single Mo adatom on Ru(0001) with Bi in a quarter of its top layer by PBEsol (remark: the same calculation in r2SCAN+rVV10 missed its lab check on metal adatoms; the adatom is metastable, as it's lower once it enters or rearranges the surface; the clean slab's structure differs between functionals; the added element's arrangement is assumed) => adsorption energy referenced to the isolated gas-phase atom (negative if bound) -5.559 eV
SiMe3(NMe2) adsorbed on hydroxylated monoclinic HfO2(-111), with 2.3 terminal OH and 2.3 bridging OH per nm², associative (non-dissociative) adsorption at 0.76 nm⁻² by RPBE-D3//r2SCAN+rVV10 (remark: not checked against measurements) => E_ads (negative for stable adsorption) -1.08 eV
the reaction AlFI2* → AlI2* + F* on Al-terminated Al3Ti(110) by RPBE//rev-vdW-DF2 (remark: this method puts whole depositions too far uphill) => reaction energy with each species adsorbed separately 0.29 eV
wurtzite AlN with Ca on 8.33% of the cation sites and Zr on 8.33% of the cation sites, (0001) film at +3% biaxial strain, one quasi-random Al40Ca4Zr4N48 cell by PBEsol (remark: not checked against measurements) => √(C33^D/ρ) 8.66 km/s
the aqueous conversion of [Ru(NH3)(OH)4(H2O)] (octahedral, triplet) to [Ru(NH3)(OH)4] (trigonal bipyramidal, singlet), balanced by liquid water by ωB97M-V/SMD//B3LYP-D4 with 12 explicit outer waters and a learned potential's vibrations (remark: not checked against measurements; unsure by about 10 kJ/mol) => standard free energy change ΔG° at 25 °C 37.0 kJ mol⁻¹
amorphous InGaZnO_x (In/Ga/Zn molar ratio 1/2/1), O atom (of a hydroxyl; neighbours In at 2.12 Å (which has 6 O), In at 2.31 Å (6 O); H at 0.967 Å; 0.97 Å from the defect) at interstitial H (charge +1; as a hydroxyl; nearest metals In at 2.7 Å, Ga at 2.9 Å, In at 2.9 Å, Ga at 3.2 Å and Ga at 3.3 Å) by LAK on r2SCAN geometries (remark: such values missed their lab check; a learned potential made the glass; includes a lasting rearrangement of the glass) => C_Q(¹⁷O) -6.71 MHz, asymmetry parameter η of the electric field gradient tensor 0.19
non-crystalline Ga-Zn oxide of metal composition Ga:Zn = 5:1, O atom (bonded to 2 Ga and 1 Zn; 3.67 Å from the defect) at an O vacancy holding one H (charge -1; as H on metal; the missing O was bonded to 3 Ga; nearest metals Ga at 1.3 Å, Ga at 2.0 Å, Ga at 2.4 Å, Ga at 3.0 Å and Ga at 3.5 Å) by HSE06 on r2SCAN geometries (remark: such values missed their lab check; a learned potential made the glass; metals trap two of the electrons, and in HSE06 such forms are almost never as stable as charge +1) => C_Q(¹⁷O) 5.23 MHz
fcc Rh(111) under a thin melt-quenched Ta layer, layer of 26 atoms per nm², mean of 2 samples, 100 Å² surface cell by PBEsol + Boltzmann transport (remark: the same calculation in r2SCAN missed its lab check; a learned potential made the layer; so thin a layer can crystallize, which makes the result depend on the cell; the samples are probably one ordered structure) => 1 - p (0 for a specular surface) 0.789, resistivity size-effect coefficient per surface, Δρ × t, thick-film limit 4.12 μΩ cm nm
Pca2₁ HfO2 with Sc on 3.12% and Ta on 3.12% of the cation sites, 0 GPa, Hf30ScTaO64 quasirandom supercell, single configuration by r2SCAN+rVV10 (remark: not checked against measurements) => arithmetic mean of the Voigt and Reuss bulk moduli 227 GPa, polycrystalline shear modulus in the Hill approximation 121 GPa
oxygen vacancy (V_O) close to the interface between amorphous HfO2 and amorphous In3GaZn2O8, 1.2 Å from interface 1 on the amorphous In3GaZn2O8 side by HSE06 (remark: one site in one model; shallow levels aren't counted; the defect moves or rebonds away from this site; a lower structure may be missing) => charge state stable throughout the band gap of amorphous In3GaZn2O8 2 e
beta-Si3N4, Ti-for-Si substitution complexed with a H interstitial (Ti_Si–H_i), charge 0, spin 1/2, about Cs symmetry, nucleus: Si with 4 N at 1.69 to 1.76 Å, 2.96 Å from the atom with the most spin, mean of 2 alike by PBEsol on HSE06 geometries (remark: the isotropic part lacks core polarization) => A_iso(²⁹Si) -7.22 MHz, ²⁹Si anisotropic HFCC A_aniso (A∥ = A_iso + 2A_aniso) 0.59 MHz
an isolated pair of neutral N and Cs atoms, lowest electronic state found, relative to the separate atoms by scalar-relativistic ωB97M-V (remark: not checked against measurements) => interaction energy ΔE_int at 1.8 Å 0.611 eV, interaction energy ΔE_int at 2 Å -0.197 eV, interaction energy ΔE_int at 2.2 Å -1.028 eV